{"compound": "HfV2WO10", "space_group": "P4", "system": "neutral V vacancy, 28-atom cell, from the pure elements", "method": "r2SCAN meta-GGA", "formation energy [eV]": 12.48}
{"compound": "In4Ga4SeTe7", "space_group": "Pm", "system": "In_Ga^{×} (site 2 of 4), 32-atom cell, from the pure elements", "method": "PET-MAD-S 1.6 (machine-learned potential)", "remark": "doubtful: it includes the strain energy of another functional's geometry", "formation energy [eV]": -0.04}
{"compound": "GaAl5As5Sb", "space_group": "P3m1", "system": "V_As^{×} (site 2 of 5), 48-atom cell, from the pure elements", "method": "r2SCAN meta-GGA", "remark": "doubtful", "formation energy [eV]": 3.34}
{"compound": "Ca3ZnO4", "space_group": "Cmmm", "system": "V_Zn^{×}, 32-atom cell, from the pure elements", "method": "SevenNet-0 (machine-learned potential)", "formation energy [eV]": 4.06}
{"compound": "antimony sulfide bromide (SbSBr)", "space_group": "C2/m", "system": "V_Br^{×}, 36-atom cell, from the pure elements", "method": "rVV10", "formation energy [eV]": 2.46}
{"compound": "KNaSn2Cl6", "space_group": "R3", "system": "V_K^{×}, 40-atom cell, from the pure elements", "method": "SevenNet-0 (machine-learned potential)", "formation energy [eV]": 2.92}
{"compound": "SnGe5Se5Te", "space_group": "P3m1", "system": "V_Te^{×}, 48-atom cell, from the pure elements", "method": "HSE06 hybrid DFT", "remark": "doubtful: it includes the strain energy of another functional's geometry", "formation energy [eV]": 1.85}
{"compound": "Cr6AlP", "space_group": "Pm-3", "system": "V_Al^{×}, 32-atom cell, from the pure elements", "method": "MACE-MPA-0 (machine-learned potential)", "formation energy [eV]": 2.88}